crystal  case  theory  remark  result
one B atom on free-standing monolayer h-BN with a 21.8° tilt boundary of pentagons and heptagons, with B-B bonds  the relaxed defect's two sides differ, and one is called the upper  RPBE-D3(0) on r2SCAN+rVV10 geometries  r2SCAN+rVV10 missed the one such barrier measured; bonds of the sheet break open; the top is no saddle, but the path's highest minimum; only between two bound sites, not for getting free; leaving the opening costs more; changing places with one of the sheet's atoms may be far easier; partly strain, at r2SCAN+rVV10's lattice constant  barrier for passage through the layer for an atom arriving from above, measured from where it lands 0.79 eV; penetration barrier from the landing site, approaching from below 0.00 eV
amorphous 10:1:1 indium-gallium-zinc oxide  O atom (neighbours In at 2.04 Å (which has 6 O), In at 2.12 Å (6 O), In at 2.13 Å (6 O); 3.47 Å from the defect) at an O vacancy holding one H (charge +1; as H on metal; the missing O was bonded to 4 In; nearest metals In at 2.0 Å, In at 2.5 Å, In at 2.6 Å, In at 3.4 Å and In at 4.2 Å)  HSE06 ΔSCF on r2SCAN geometries  not checked against measurements; a learned potential made the glass; without the cell's charged background, about 0.2 eV higher per unit of positive charge  O 1s core-level binding energy shift relative to the O average in the defect-free film -0.49 eV